an optimally tuned hybrid (PBE-based) gives Mg13TeS12 in C2/m a tuned share of exact exchange at short range of 38.2 % and a spread of the Wannier function that it's tuned on of 2.88 Å².
an optimally tuned hybrid (PBE-based) gives Cs3Al3Sb4 in P2_1/c, monoclinic a tuned share of exact exchange at short range of 31.5 % and a spread of the Wannier function that it's tuned on of 4.50 Å².
an optimally tuned hybrid (PBE-based) predicts that BaH2S4 in P21 has a tuned share of exact exchange at short range of 29.9 % and a spread of the Wannier function that it's tuned on of 2.27 Å².
an optimally tuned hybrid (PBE-based) gives BaSc2Te4 in P2/m, monoclinic a tuned share of exact exchange at short range of 34.5 % and a spread of the Wannier function that it's tuned on of 3.20 Å².
an optimally tuned hybrid (PBE-based) gives double perovskite Sr2YBiO6 a tuned share of exact exchange at short range of 23.2 % and a spread of the Wannier function that it's tuned on of 1.17 Å².
an optimally tuned hybrid (PBE-based) gives CuMg(SO4)F in P-1, triclinic a tuned share of exact exchange at short range of 38.6 % and a spread of the Wannier function that it's tuned on of 1.45 Å².
an optimally tuned hybrid (PBE-based) gives Bi3InS6 in P2_1/m, monoclinic a tuned share of exact exchange at short range of 17.4 % and a spread of the Wannier function that it's tuned on of 3.53 Å².
an optimally tuned hybrid (PBE-based) predicts that Lu2MgHfN4 in I4/mmm, tetragonal has a tuned share of exact exchange at short range of 17.6 % and a spread of the Wannier function that it's tuned on of 1.92 Å².
an optimally tuned hybrid (PBE-based) predicts that Cu3Al7O12 in P-31m, trigonal has a tuned share of exact exchange at short range of 25.6 % and a spread of the Wannier function that it's tuned on of 0.75 Å².
an optimally tuned hybrid (PBE-based) gives Y4Bi4AuRhSn6O28 in P1, triclinic a tuned share of exact exchange at short range of 14.8 % and a spread of the Wannier function that it's tuned on of 1.06 Å².
an optimally tuned hybrid (PBE-based) predicts that ScGaTeO6 in P4_2nm, tetragonal has a tuned share of exact exchange at short range of 26.1 % and a spread of the Wannier function that it's tuned on of 0.90 Å².
an optimally tuned hybrid (PBE-based) gives Li8TlPb2BiO12 in P2, monoclinic a tuned share of exact exchange at short range of 23.6 % and a spread of the Wannier function that it's tuned on of 0.97 Å².
an optimally tuned hybrid (PBE-based) gives Ba3Sr3Be2O8 in R32, rhombohedral a tuned share of exact exchange at short range of 25.4 % and a spread of the Wannier function that it's tuned on of 1.57 Å².
an optimally tuned hybrid (PBE-based) predicts that Rb2CdZnH2Te2 in Pna2_1, orthorhombic has a tuned share of exact exchange at short range of 40.1 % and a spread of the Wannier function that it's tuned on of 5.91 Å².
an optimally tuned hybrid (PBE-based) gives LiAlSi2As4 in I-4, tetragonal a tuned share of exact exchange at short range of 28.0 % and a spread of the Wannier function that it's tuned on of 3.16 Å².
an optimally tuned hybrid (PBE-based) predicts that chalcopyrite cadmium silicon diarsenide has a tuned share of exact exchange at short range of 25.6 % and a spread of the Wannier function that it's tuned on of 3.41 Å².